Calculated properties

r2SCAN meta-GGA predicts that a-Zn₀.₆Y₀.₄O₀.₇₃N₀.₃₁ on an InGaSb₂ substrate (remark: a learned potential made the glass; this method failed its lab check) has a ρ (insulator) of 5.229 g/cm³ and an electronic dielectric constant of the gate insulator of 4.690.
r2SCAN meta-GGA gives a-Nb₀.₇Ti₀.₃O₁.₄₃N₀.₆₁ on a Si substrate (remark: a learned potential made the glass; this method failed its lab check) a ρ (insulator) of 4.059 g/cm³ and an electronic dielectric constant of the gate insulator of 5.724.
r2SCAN meta-GGA predicts that a-La₀.₆Dy₀.₄O₁.₅ on a 4H-SiC substrate (remark: a learned potential made the glass) has a ρ (insulator) of 6.811 g/cm³ and an electronic dielectric constant of the gate insulator of 4.067.
r2SCAN meta-GGA predicts that a-Hf₀.₇Al₀.₃O₁.₈₅ on an AlGaAs₂ substrate (remark: a learned potential made the glass; this method failed its lab check) has a ρ (insulator) of 7.587 g/cm³ and an electronic dielectric constant of the gate insulator of 3.760.
r2SCAN meta-GGA gives a-Hf₀.₆Pr₀.₄O₁.₃₁N₀.₃₃ on a 1L-MoSe₂ substrate (remark: a learned potential made the glass; this method failed its lab check) a ρ (insulator) of 8.014 g/cm³ and an electronic dielectric constant of the gate insulator of 4.622.
r2SCAN meta-GGA predicts that a-B₀.₉Dy₀.₁O₁.₅ on a 4H-SiC substrate (remark: a learned potential made the glass) has a ρ (insulator) of 2.314 g/cm³ and an electronic dielectric constant of the gate insulator of 2.149.
r2SCAN meta-GGA gives amorphous Zr0.8Dy0.2O1.9 on GaN (remark: a learned potential made the glass) a ρ (insulator) of 6.002 g/cm³ and an electronic dielectric constant of the gate insulator of 4.476.
r2SCAN meta-GGA gives a-Hf₀.₈Al₀.₂O₁.₉ on a GaN substrate (remark: a learned potential made the glass) a ρ (insulator) of 7.823 g/cm³ and an electronic dielectric constant of the gate insulator of 3.777.
r2SCAN meta-GGA predicts that a-Hf₀.₇In₀.₃O₁.₈₅ on a 4H-SiC substrate (remark: a learned potential made the glass) has a ρ (insulator) of 8.257 g/cm³ and an electronic dielectric constant of the gate insulator of 4.068.
r2SCAN meta-GGA predicts that a-Tm₀.₇Sc₀.₃O₀.₉₁N₀.₃₉ on a GaN substrate (remark: a learned potential made the glass) has a ρ (insulator) of 7.663 g/cm³ and an electronic dielectric constant of the gate insulator of 4.720.
r2SCAN meta-GGA predicts that a-B₀.₇Dy₀.₃O₁.₅ on a Si substrate (remark: a learned potential made the glass; this method failed its lab check) has a ρ (insulator) of 4.160 g/cm³ and an electronic dielectric constant of the gate insulator of 2.632.
r2SCAN meta-GGA predicts that amorphous Si0.6Ti0.4O2 on AlGaAs2 (remark: a learned potential made the glass; this method failed its lab check) has a ρ (insulator) of 2.410 g/cm³ and an electronic dielectric constant of the gate insulator of 2.713.
r2SCAN meta-GGA gives amorphous Ta0.9Be0.1O2.35 on monolayer MoS2 (remark: a learned potential made the glass; this method failed its lab check) a ρ (insulator) of 6.689 g/cm³ and an electronic dielectric constant of the gate insulator of 3.859.
r2SCAN meta-GGA predicts that a-Hf₀.₇Mg₀.₃O₁.₄₆N₀.₁₆ on a GaN substrate (remark: a learned potential made the glass) has a ρ (insulator) of 7.949 g/cm³ and an electronic dielectric constant of the gate insulator of 4.116.
r2SCAN meta-GGA predicts that a-MgO₀.₈₆N₀.₁ on a 4H-SiC substrate (remark: a learned potential made the glass) has a ρ (insulator) of 2.930 g/cm³ and an electronic dielectric constant of the gate insulator of 3.139.
r2SCAN meta-GGA gives a-Nd₂O₃ on a GaN substrate (remark: a learned potential made the glass) a ρ (insulator) of 6.466 g/cm³ and an electronic dielectric constant of the gate insulator of 4.085.
r2SCAN meta-GGA predicts that a-B₀.₉Sc₀.₁O₁.₂₉N₀.₁₄ on a 4H-SiC substrate (remark: a learned potential made the glass) has a ρ (insulator) of 1.875 g/cm³ and an electronic dielectric constant of the gate insulator of 2.273.
r2SCAN meta-GGA predicts that amorphous Hf0.9Si0.1O1.45N0.36 on Si (remark: a learned potential made the glass; this method failed its lab check) has a ρ (insulator) of 8.621 g/cm³ and an electronic dielectric constant of the gate insulator of 4.450.
r2SCAN meta-GGA gives a-Y₀.₉Hf₀.₁O₁.₅₅ on a Ge substrate (remark: a learned potential made the glass; this method failed its lab check) a ρ (insulator) of 5.398 g/cm³ and an electronic dielectric constant of the gate insulator of 3.821.
r2SCAN meta-GGA predicts that a-In₀.₆Zn₀.₄O₁.₃ on a GaN substrate (remark: a learned potential made the glass) has a ρ (insulator) of 6.324 g/cm³ and an electronic dielectric constant of the gate insulator of 4.652.
r2SCAN meta-GGA predicts that a-Hf₀.₈Zr₀.₂O₁.₂₂N₀.₅₂ on a Ge substrate (remark: a learned potential made the glass; this method failed its lab check) has a ρ (insulator) of 8.613 g/cm³ and an electronic dielectric constant of the gate insulator of 5.114.
r2SCAN meta-GGA gives amorphous BGaO3 on monolayer MoS2 (remark: a learned potential made the glass; this method failed its lab check) a ρ (insulator) of 3.214 g/cm³ and an electronic dielectric constant of the gate insulator of 2.540.
r2SCAN meta-GGA gives amorphous Hf0.6Al0.4O1.8 on GaN (remark: a learned potential made the glass) a ρ (insulator) of 6.799 g/cm³ and an electronic dielectric constant of the gate insulator of 3.499.
r2SCAN meta-GGA gives a-Dy₀.₈Mg₀.₂O₁.₄ on an InP substrate (remark: a learned potential made the glass; this method failed its lab check) a ρ (insulator) of 7.581 g/cm³ and an electronic dielectric constant of the gate insulator of 3.740.
r2SCAN meta-GGA predicts that amorphous Nd0.7Ti0.3O1.65 on GaN (remark: a learned potential made the glass) has a ρ (insulator) of 5.937 g/cm³ and an electronic dielectric constant of the gate insulator of 4.225.
r2SCAN meta-GGA gives amorphous Zr0.9Y0.1O1.95 on Si (remark: a learned potential made the glass; this method failed its lab check) a ρ (insulator) of 5.237 g/cm³ and an electronic dielectric constant of the gate insulator of 4.391.
r2SCAN meta-GGA predicts that a-Ge₂Nd₂O₇ on a 4H-SiC substrate (remark: a learned potential made the glass) has a ρ (insulator) of 5.703 g/cm³ and an electronic dielectric constant of the gate insulator of 3.557.
r2SCAN meta-GGA gives a-HfO₂ on a SiGe₃ substrate (remark: a learned potential made the glass; this method failed its lab check) a ρ (insulator) of 8.912 g/cm³ and an electronic dielectric constant of the gate insulator of 4.128.
r2SCAN meta-GGA predicts that amorphous Mg0.8Hf0.2O1.2 on 4H-SiC (remark: a learned potential made the glass) has a ρ (insulator) of 4.739 g/cm³ and an electronic dielectric constant of the gate insulator of 3.189.
r2SCAN meta-GGA predicts that a-AlSmO₃ on an InAs substrate (remark: a learned potential made the glass; this method failed its lab check) has a ρ (insulator) of 5.323 g/cm³ and an electronic dielectric constant of the gate insulator of 3.332.
r2SCAN meta-GGA predicts that a-In₀.₈Mg₀.₂O₁.₄ on a GaN substrate (remark: a learned potential made the glass) has a ρ (insulator) of 6.201 g/cm³ and an electronic dielectric constant of the gate insulator of 4.276.
r2SCAN meta-GGA gives amorphous SiTiO4 on InGaP2 (remark: a learned potential made the glass; this method failed its lab check) a ρ (insulator) of 2.429 g/cm³ and an electronic dielectric constant of the gate insulator of 2.849.